Computed values

* PbFCl-type barium chlorofluoride: r²SCAN Ba 5p PDOS per atom integrated over occupied states 6.0, DOS-weighted average of E − E<sub>VBM</sub> over occupied Ba 5p states -9.68 eV, Cl 3p PDOS per atom integrated over occupied states 5.8, DOS-weighted average of E − E<sub>VBM</sub> over occupied Cl 3p states -0.63 eV, F 2p PDOS per atom integrated over occupied states 5.8, DOS-weighted average of E − E<sub>VBM</sub> over occupied F 2p states -2.11 eV
* intermetallic YPtSn<sub>3</sub> [#65]: r²SCAN Y 4d PDOS per atom integrated over occupied states 2.1, mean energy of the filled yttrium 4d states measured from the Fermi level -2.36 eV, Pt 5d PDOS per atom integrated over occupied states 9.1, mean energy of the filled platinum 5d states measured from the Fermi level -4.26 eV, Sn 5s PDOS per atom integrated over occupied states 1.4, mean energy of the filled tin 5s states measured from the Fermi level -8.17 eV
* Cl<sub>3</sub>OP [#62]: r2SCAN+rVV10 P 3p PDOS per atom integrated over occupied states 1.4, DOS-weighted average of E − E<sub>VBM</sub> over occupied P 3p states -4.59 eV, O 2p PDOS per atom integrated over occupied states 4.9, DOS-weighted average of E − E<sub>VBM</sub> over occupied O 2p states -1.57 eV, Cl 3p PDOS per atom integrated over occupied states 5.2, DOS-weighted average of E − E<sub>VBM</sub> over occupied Cl 3p states -1.95 eV
* ClH<sub>2</sub>LuO<sub>2</sub> [#11]: r2SCAN+rVV10 Lu 5d PDOS per atom integrated over occupied states 1.2, DOS-weighted average of E − E<sub>VBM</sub> over occupied Lu 5d states -3.03 eV, Lu 4f PDOS per atom integrated over occupied states 14, DOS-weighted average of E − E<sub>VBM</sub> over occupied Lu 4f states -2.06 eV, O 2p PDOS per atom integrated over occupied states 5.0, DOS-weighted average of E − E<sub>VBM</sub> over occupied O 2p states -3.07 eV
* lutetium orthoaluminate (LuAlO<sub>3</sub>) [#74]: r²SCAN O 2p PDOS per atom integrated over occupied states 5.1, DOS-weighted average of E − E<sub>VBM</sub> over occupied O 2p states -2.35 eV
* CsMgUF6 [Imma]: r2SCAN+U Cs 5p PDOS per atom integrated over occupied states 5.9, DOS-weighted average of E − E<sub>VBM</sub> over occupied Cs 5p states -9.41 eV, U 6d PDOS per atom integrated over occupied states 0.9, DOS-weighted average of E − E<sub>VBM</sub> over occupied U 6d states -7.26 eV, U 5f PDOS per atom integrated over occupied states 3.2, DOS-weighted average of E − E<sub>VBM</sub> over occupied U 5f states -0.11 eV
* C<sub>8</sub>H<sub>2</sub>O<sub>4</sub>Cl<sub>4</sub> [#14]: r2SCAN+rVV10 Cl 3p PDOS per atom integrated over occupied states 5.0, DOS-weighted average of E − E<sub>VBM</sub> over occupied Cl 3p states -3.12 eV
* vanadium rhodium germanide (VRhGe) [#129]: r²SCAN Ge 4p PDOS per atom integrated over occupied states 2.9, mean energy of the filled germanium 4p states measured from the Fermi level -4.30 eV
* Am3SbO7 [P-1]: r²SCAN Am 6d PDOS per atom integrated over occupied states 1.1, DOS-weighted average of E − E<sub>VBM</sub> over occupied Am 6d states -4.97 eV, Am 5f PDOS per atom integrated over occupied states 6.3, DOS-weighted average of E − E<sub>VBM</sub> over occupied Am 5f states -1.09 eV, Sb 5s PDOS per atom integrated over occupied states 0.7, DOS-weighted average of E − E<sub>VBM</sub> over occupied Sb 5s states -10.13 eV
* cerium platinum chloride (CePtCl<sub>6</sub>) [#12]: r2SCAN+rVV10 Ce 5d PDOS per atom integrated over occupied states 1.9, Ce 4f PDOS per atom integrated over occupied states 1.0, DOS-weighted average of E − E<sub>VBM</sub> over occupied Ce 4f states -1.43 eV, Pt 5d PDOS per atom integrated over occupied states 8.5, DOS-weighted average of E − E<sub>VBM</sub> over occupied Pt 5d states -1.84 eV, Cl 3p PDOS per atom integrated over occupied states 5.3
* Al<sub>2</sub>O<sub>8</sub>RaSi<sub>2</sub> [#147]: r²SCAN Al 3p PDOS per atom integrated over occupied states 0.7, DOS-weighted average of E − E<sub>VBM</sub> over occupied Al 3p states -3.25 eV, Si 3p PDOS per atom integrated over occupied states 0.9, DOS-weighted average of E − E<sub>VBM</sub> over occupied Si 3p states -3.66 eV, O 2p PDOS per atom integrated over occupied states 5.2, DOS-weighted average of E − E<sub>VBM</sub> over occupied O 2p states -2.08 eV
* ScTaSbO6 [P4_2nm]: r²SCAN Sc 3d PDOS per atom integrated over occupied states 1.1, mean energy of the filled scandium 3d states measured from the Fermi level -5.58 eV, Ta 5d PDOS per atom integrated over occupied states 2.4, mean energy of the filled tantalum 5d states measured from the Fermi level -6.22 eV, Sb 5s PDOS per atom integrated over occupied states 1.2, mean energy of the filled antimony 5s states measured from the Fermi level -8.07 eV
* intermetallic Cu<sub>14</sub>ZnGa [#38]: r²SCAN Cu 3d PDOS per atom integrated over occupied states 9.8, mean energy of the filled copper 3d states measured from the Fermi level -3.11 eV, Zn 3d PDOS per atom integrated over occupied states 10, mean energy of the filled zinc 3d states measured from the Fermi level -7.92 eV, Ga 4s PDOS per atom integrated over occupied states 1.4, mean energy of the filled gallium 4s states measured from the Fermi level -7.40 eV
* BaRhPdIn2 [P4/nmm]: r²SCAN In 5s PDOS per atom integrated over occupied states 1.3, mean energy of the filled indium 5s states measured from the Fermi level -5.64 eV, In 5p PDOS per atom integrated over occupied states 2.0, mean energy of the filled indium 5p states measured from the Fermi level -2.52 eV
* intermetallic TaNb<sub>4</sub>V [#164]: r²SCAN Ta 5d PDOS per atom integrated over occupied states 3.9, mean energy of the filled tantalum 5d states measured from the Fermi level -1.78 eV, Nb 4d PDOS per atom integrated over occupied states 4.3, mean energy of the filled niobium 4d states measured from the Fermi level -1.75 eV, V 3d PDOS per atom integrated over occupied states 3.7, mean energy of the filled vanadium 3d states measured from the Fermi level -1.48 eV
* silver palladium fluoride (AgPdF<sub>6</sub>) [#9]: r²SCAN Ag 4d PDOS per atom integrated over occupied states 9.3, DOS-weighted average of E − E<sub>VBM</sub> over occupied Ag 4d states -2.28 eV, Pd 4d PDOS per atom integrated over occupied states 7.6, DOS-weighted average of E − E<sub>VBM</sub> over occupied Pd 4d states -3.61 eV, F 2p PDOS per atom integrated over occupied states 5.5, DOS-weighted average of E − E<sub>VBM</sub> over occupied F 2p states -3.13 eV